First-principles data

| Crystal | Space group | Case | Method | Volume per atom [Å^3/atom] |
|---|---|---|---|---|
| WNb2Ge2Si4 | C2/m | +2% uniaxial strain along [001] | DFT-PBEsol | 15 |